Computed values

Q: What does transition-state theory on optB88-vdW//r2SCAN+rVV10 (no better than guessing on published processes) give for the initial uptake of bis(ethylcyclopentadienyl)ruthenium after the inhibitor acetylacetone (enol) (100 Pa; a full layer wherever it stays) on W(110) (bare) versus SiOCH, represented by methylated amorphous SiO2 with 2.8 Si–CH3 and 1.4 OH per nm² (precursor at 10 Pa) (remark: r2SCAN+rVV10 missed its lab check on sticking probabilities; first steps on ideal surfaces, not a film's selectivity; one patch of a glass that a learned potential made; the slab may have a lower form; this approach missed its lab check on selectivity; uptake on SiOCH may be too high; uptake on W(110) may be too high)?
A: The log10 of the uptake rate on W(110) over that on SiOCH (250 °C) is -0.1 and the log10 of the uptake rate on W(110) over that on SiOCH (350 °C) is -0.9.